Computed values

| Compound | Case | Theory | Contribution of the assigned motion to the band [%] |
|---|---|---|---|
| α-cristobalite SiO2(101) with 4.9 single silanols per nm² | band of the bend of OH bonded to Si (the higher in wavenumber of 2 such; one mode per cell) at the reacting site before the step In-O-H* + HfCl4 → In-O-HfCl3* + HCl (earlier: InMe3 binds at O-H and loses Me as CH4, then H2O replaces the grafted group's Me with OH, releasing CH4 (twice)), 1.6 nm² cell | r²SCAN+rVV10 | 72 |